DFT results

According to scalar-relativistic r²SCAN, an isolated pair of neutral S and Br atoms (lowest electronic state found, spin-unrestricted) has a number of spin-up minus spin-down electrons with the atoms 1.8 Å apart of 1 and a number of spin-up minus spin-down electrons with the atoms 2 Å apart of 1.